DFT results

compound, functional, remark, static dielectric constant
glassy Si24.8La7.8Al4.5B4.1O27.6N31.1, DFT-r2SCAN, a learned potential made the glass, 11.165
glassy Hf25.9Al14.6O30.9N28.5, DFT-r2SCAN, a learned potential made the glass, 19.074
glassy Si23.9Zr8.9Al7.7O24.4N35.1, DFT-r2SCAN, a learned potential made the glass, 11.735
amorphous Si74B21Zr5 oxide, DFT-r2SCAN, a learned potential made the glass, 4.105
"glassy Si:H (42 at.% H, 1.923 g/cm3)", DFT-r2SCAN, a learned potential made the glass, 9.961
amorphous Hf85Si10Ta5 oxide, DFT-r2SCAN, a learned potential made the glass, 18.690
"glassy silicon-arsenic-antimony-selenium (7 at.% Si, 31 at.% As, 28 at.% Sb and 34 at.% Se)", DFT-r2SCAN, a learned potential made the glass, 24.202
glassy IGO (Ga:In = 91:9), DFT-r2SCAN, a learned potential made the glass, 11.224
glassy Si-Al-Ti-B-O (cation ratio Si:Al:Ti:B = 66:14:12:8), DFT-r2SCAN, a learned potential made the glass, 5.228
amorphous Ge36As18Te46, DFT-r2SCAN, a learned potential made the glass, 24.296
glassy Al22.6B18.5O52.9N5.9, DFT-r2SCAN, a learned potential made the glass, 6.119
glassy Hf31.5Sc3.1O60.8N4.6, DFT-r2SCAN, a learned potential made the glass, 19.468